Simulation summary

Crystal  System  Method  Largest N–Ti–O bond angle [°]
gaseous Ti(NMe2)3(OSiH3)⁻  doublet, anion of: tris(dimethylamido)(siloxo)titanium  ωB97X-D3(BJ)  113